{"formula": "Y-Pt-In compound Y2Pt2In3", "sg": "C2/m, No. 12", "case": "neutral Y vacancy defect (Vac_Y), 28-site supercell", "xc": "r2SCAN", "mean outward displacement of first-shell atoms from the defect site [Å]": -0.030, "maximum change in position of a host atom [Å]": 0.220}